Task: estimate the r²SCAN result for Ga3Al13 (Amm2).
Answer: reflectance (λ = 450 nm) 91 %, reflectance (λ = 550 nm) 91 %, reflectance (λ = 633 nm) 89 % and reflectance (λ = 650 nm) 89 %

Q: What does r2SCAN+rVV10 give for La4SnPSe2 (P2/m)?
A: The reflectance (λ = 450 nm) is 32 %, the reflectance (λ = 550 nm) is 29 %, the reflectance (λ = 633 nm) is 29 % and the reflectance (λ = 650 nm) is 30 %.

Q: What does r²SCAN give for TbZn12 (I4/mmm)?
A: The reflectance (λ = 450 nm) is 71 %, the reflectance (λ = 550 nm) is 66 %, the reflectance (λ = 633 nm) is 60 % and the reflectance (λ = 650 nm) is 60 %.

Task: estimate the r²SCAN result for Y4CuPSe2 (P2/m).
Answer: reflectance (λ = 450 nm) 31 %, reflectance (λ = 550 nm) 24 %, reflectance (λ = 633 nm) 25 % and reflectance (λ = 650 nm) 28 %

Q: What does r²SCAN give for Ti2Ag3 (P4/nmm)?
A: The reflectance (λ = 450 nm) is 45 %, the reflectance (λ = 550 nm) is 52 %, the reflectance (λ = 633 nm) is 58 % and the reflectance (λ = 650 nm) is 58 %.

Q: What does r²SCAN give for Cu3Ag4 (I4/mmm)?
A: The reflectance (λ = 450 nm) is 58 %, the reflectance (λ = 550 nm) is 75 %, the reflectance (λ = 633 nm) is 90 % and the reflectance (λ = 650 nm) is 91 %.

Q: What does r²SCAN give for ScMn2B2 (I4/mmm)?
A: The reflectance (λ = 450 nm) is 57 %, the reflectance (λ = 550 nm) is 57 %, the reflectance (λ = 633 nm) is 54 % and the reflectance (λ = 650 nm) is 54 %.

Q: What does r²SCAN give for Au8GaSb2 (C2/m)?
A: The reflectance (λ = 450 nm) is 64 %, the reflectance (λ = 550 nm) is 68 %, the reflectance (λ = 633 nm) is 71 % and the reflectance (λ = 650 nm) is 71 %.